Simulation summary

r²SCAN predicts that Sc6CN2S3 (C2/m) has a plasma frequency of 4.00 eV, a rms Fermi velocity of 5.53 ×10⁵ m/s, a resistivity times mean free path of 17.7 ×10⁻¹⁶ Ω m², a lowest plasma frequency of 3.15 eV, a highest plasma frequency of 4.43 eV and a resistivity times mean free path along best axis of 14.9 ×10⁻¹⁶ Ω m².
r²SCAN predicts that Ag2GaAl6 (Immm) has a plasma frequency of 8.67 eV, a rms Fermi velocity of 11.3 ×10⁵ m/s, a resistivity times mean free path of 8.00 ×10⁻¹⁶ Ω m², a lowest plasma frequency of 7.92 eV, a highest plasma frequency of 9.49 eV and a resistivity times mean free path along best axis of 6.64 ×10⁻¹⁶ Ω m².
r²SCAN predicts that FeCu5 (C2/m) has a plasma frequency of 4.35 eV, a rms Fermi velocity of 4.19 ×10⁵ m/s, a resistivity times mean free path of 11.8 ×10⁻¹⁶ Ω m², a lowest plasma frequency of 3.46 eV, a highest plasma frequency of 5.26 eV and a resistivity times mean free path along best axis of 7.38 ×10⁻¹⁶ Ω m².
r²SCAN predicts that V5Se2S2 (C2/m) has a plasma frequency of 0.47 eV, a rms Fermi velocity of 1.73 ×10⁵ m/s, a resistivity times mean free path of 445 ×10⁻¹⁶ Ω m², a lowest plasma frequency of 0.06 eV, a highest plasma frequency of 0.81 eV and a resistivity times mean free path along best axis of 158 ×10⁻¹⁶ Ω m².
r2SCAN+rVV10 predicts that La3CoBi (Pm-3m) has a plasma frequency of 2.62 eV, a rms Fermi velocity of 3.38 ×10⁵ m/s and a resistivity times mean free path of 28.0 ×10⁻¹⁶ Ω m².
r²SCAN predicts that Ta2B (I4/mcm) has a plasma frequency of 4.60 eV, a rms Fermi velocity of 5.02 ×10⁵ m/s, a resistivity times mean free path of 12.4 ×10⁻¹⁶ Ω m², a lowest plasma frequency of 3.68 eV, a highest plasma frequency of 6.03 eV and a resistivity times mean free path along best axis of 7.56 ×10⁻¹⁶ Ω m².
r²SCAN gives BaCuF6 (R-3m) a plasma frequency of 1.02 eV, a rms Fermi velocity of 1.27 ×10⁵ m/s, a resistivity times mean free path of 62.1 ×10⁻¹⁶ Ω m², a lowest plasma frequency of 0.28 eV, a highest plasma frequency of 1.24 eV and a resistivity times mean free path along best axis of 42.6 ×10⁻¹⁶ Ω m².
r²SCAN predicts that SrLaZn4 (Imm2) has a plasma frequency of 3.29 eV, a rms Fermi velocity of 3.33 ×10⁵ m/s, a resistivity times mean free path of 18.2 ×10⁻¹⁶ Ω m², a lowest plasma frequency of 2.98 eV, a highest plasma frequency of 3.62 eV and a resistivity times mean free path along best axis of 16.4 ×10⁻¹⁶ Ω m².
r²SCAN gives Y5PtSe4 (I4/mmm) a plasma frequency of 3.66 eV, a rms Fermi velocity of 4.78 ×10⁵ m/s, a resistivity times mean free path of 19.6 ×10⁻¹⁶ Ω m², a lowest plasma frequency of 2.73 eV, a highest plasma frequency of 4.04 eV and a resistivity times mean free path along best axis of 18.1 ×10⁻¹⁶ Ω m².
r²SCAN gives Fe2Rh6Ir (C2/m) a plasma frequency of 4.12 eV, a rms Fermi velocity of 2.87 ×10⁵ m/s, a resistivity times mean free path of 9.29 ×10⁻¹⁶ Ω m², a lowest plasma frequency of 2.53 eV, a highest plasma frequency of 5.73 eV and a resistivity times mean free path along best axis of 5.21 ×10⁻¹⁶ Ω m².
r²SCAN gives Co4Ni5 (I4/mmm) a plasma frequency of 6.61 eV, a rms Fermi velocity of 4.35 ×10⁵ m/s, a resistivity times mean free path of 7.36 ×10⁻¹⁶ Ω m², a lowest plasma frequency of 6.58 eV, a highest plasma frequency of 6.62 eV and a resistivity times mean free path along best axis of 7.02 ×10⁻¹⁶ Ω m².
r2SCAN+rVV10 predicts that BaSrSn2Bi (Imm2) has a plasma frequency of 2.64 eV, a rms Fermi velocity of 5.14 ×10⁵ m/s, a resistivity times mean free path of 38.3 ×10⁻¹⁶ Ω m², a lowest plasma frequency of 2.46 eV, a highest plasma frequency of 2.88 eV and a resistivity times mean free path along best axis of 33.6 ×10⁻¹⁶ Ω m².